Task: estimate the PBE0-D3(BJ) on r2SCAN+rVV10 geometries result for the reaction Ga-O + H2S → Ga-SH + H-O of one molecule with one Ga-O bond in Ga2O3 in non-crystalline form (one bond chosen as representative, 1.85 Å long, coordination 5 O at the attacked Ga and 2 Ga at the leaving O, angle at that O 126°) (remark: a learned potential made the glass; the attacked bond doesn't fully break).
Answer: calculated electronic gap of the cell at k = 0 in the transition state (TS) 4.12 eV and calculated Γ–Γ gap of the periodic cell in the product configuration 3.97 eV

Task: estimate the PBE0-D3(BJ) on r2SCAN+rVV10 geometries result for the reaction Si-O + CH3OH → Si-OCH3 + H-O of one molecule with one Si-O bond in organosilicate glass (SiCOH) with CH2 as a quarter of its bridges (modelled as Si32C16O48H32) (at one 1.62 Å bond picked as typical, with the attacked Si bonded to 3 O and 1 C, and the leaving O to 2 Si at an angle of 143° to the bond) (remark: the glass is a bond-switching model; a higher saddle may lie on the way).
Answer: calculated electronic gap of the cell at k = 0 in the transition state (TS) 6.98 eV

Q: What does r2SCAN+rVV10 give for the reaction Al-O + HCl → Al-Cl + H-O of one molecule with one Al-O bond in Al3O3N in non-crystalline form (one representative 1.83 Å bond, attacked Al coordinated by 4 O and 1 N, leaving O by 3 Al at 114° and 129° to that bond) (remark: a learned potential made the glass)?
A: The calculated band gap at Γ of the host cell before the molecule is added is 3.76 eV.

Task: estimate the r2SCAN+rVV10 result for the reaction Si-O + H2S → Si-SH + H-O of one molecule with one Si-O bond in OSG network (SiCOH) of composition Si22C22O33H66 with as many CH3 groups as silicon atoms (one bond chosen for a low TS, 1.64 Å long, coordination 3 O + 1 C at the attacked Si and 2 Si at the leaving O, angle at that O 127°) (remark: the glass is a bond-switching model).
Answer: calculated band gap at Γ of the host cell before the molecule is added 5.89 eV, calculated band gap Eg of the simulation cell (Γ point, pre-reactive complex) 5.39 eV, calculated electronic gap of the cell at k = 0 in the transition state (TS) 4.93 eV and calculated Γ–Γ gap of the periodic cell in the product configuration 5.56 eV